{"compound": "Ag₂CdGeS₄", "space_group": "I4̄", "method": "PET-MAD-S 1.6 (machine-learned potential)", "mean atomic volume [Å3/atom]": 23.1}
{"compound": "Si₃Ge", "space_group": "C2/m", "method": "GFN1-xTB (tight binding)", "mean atomic volume [Å3/atom]": 22.6}